Q: What does r²SCAN give for intermetallic Y$_4$CuAg$_3$Sn$_2$ (#8)?
A: The electronic DOS in a window of about ±0.4 eV centered on the Fermi energy is 0.628 states/eV per atom and the highest Γ-point phonon frequency of the simulation cell is 185.1 1/cm.